Computed values

compound; case; functional; remark; total in-plane IR intensity per cell (both components added) [km/mol]
α-cristobalite SiO₂(101) surface with 4.9 single silanol groups per nm²; "band of the Si-O stretch of O bonded to Hf and Si (mixed with the Hf-O stretch of O bonded to Hf and Si; one mode per cell) at the reacting site after the step O-HfBr3* + H2S → O-HfBr2(SH)* + HBr (earlier: HfBr4 binds at O-H and loses Br as HBr), 1.6 nm² per periodic cell"; PBEsol; "not checked against measurements; the product may have lower forms; rough, from few k-points"; 170